Simulation summary

With r2SCAN, we obtain for a (010) film of NiAgSe3 (about 12 Å thick (on the ordered crystal's own axes), with Te for the outermost Se) an average DOS within approximately ±0.2 eV of the Fermi level of 0.695 states/eV per atom.

With r2SCAN, we obtain for the Nb5 Pt1 Ru6 (001) surface [Immm] (19.0 Å slab) an average DOS within approximately ±0.2 eV of the Fermi level of 0.626 states/eV per atom.

Calculations on the Ni1 Pd2 Sc3 (10-10) surface [P-3m1] (11.8 Å slab) with r2SCAN yield an average DOS within approximately ±0.2 eV of the Fermi level of 0.680 states/eV per atom.

Calculations on Ni1 Sc3 Zn2 [Cmmm] with r2SCAN yield an average DOS within approximately ±0.2 eV of the Fermi level of 0.669 states/eV per atom.

With MS1, we obtain for VMoP2 [P-3m1] an average DOS within approximately ±0.2 eV of the Fermi level of 0.418 states/eV per atom and an average Fermi velocity of 4.136 10⁵ m/s.

Calculations on CrB-type YGe [Cmcm] with PBEsol yield an average DOS within approximately ±0.2 eV of the Fermi level of 0.485 states/eV per atom and an average Fermi velocity of 4.808 10⁵ m/s.

Calculations on the Co2 Ge3 (010) surface [C2/c] (7.4 Å slab) with r²SCAN+rVV10 yield an average DOS within approximately ±0.2 eV of the Fermi level of 0.417 states/eV per atom.

Calculations on Ag1 Au1 Zr2 [P4/mmm] with r2SCAN yield an average DOS within approximately ±0.2 eV of the Fermi level of 1.089 states/eV per atom and an average Fermi velocity of 4.539 10⁵ m/s.

Calculations on a film with its surfaces parallel to the (10-11) planes of Ba1 Ga3 (~7 Å thick, outermost Ga replaced by Ge) with PBEsol yield an average DOS within approximately ±0.2 eV of the Fermi level of 0.329 states/eV per atom.

With MS-B86bl, we obtain for a 2D sheet of Te8 Ti1 W1 Zr2 [C2/m] (1 ML) an average DOS within approximately ±0.2 eV of the Fermi level of 0.630 states/eV per atom.

With r²SCAN+rVV10+SOC, we obtain for the Ag1 Au1 (001) surface [Pmma] (20.0 Å slab) an average DOS within approximately ±0.2 eV of the Fermi level of 0.271 states/eV per atom.

With PBEsol, we obtain for the Mo1 Ru4 Ti5 (110) surface [P4/mmm] (8.6 Å slab) an average DOS within approximately ±0.2 eV of the Fermi level of 0.921 states/eV per atom.

Calculations on the In3 S2 Se2 (010) surface [C2/m] (9.6 Å slab) with r2SCAN yield an average DOS within approximately ±0.2 eV of the Fermi level of 0.115 states/eV per atom.

Calculations on As4 P1 Sn5 [I4/mmm] with r2SCAN (remark: doubtful) yield an average DOS within approximately ±0.2 eV of the Fermi level of 0.394 states/eV per atom.

With PBEsol, we obtain for the Sc2 Se1 Si1 (001) surface [Cmcm] (5.6 Å slab) an average DOS within approximately ±0.2 eV of the Fermi level of 0.639 states/eV per atom.

Calculations on the Co1 Ga3 Hf3 (100) surface [C2/m] (9.3 Å slab) with BEEF-vdW yield an average DOS within approximately ±0.2 eV of the Fermi level of 0.678 states/eV per atom.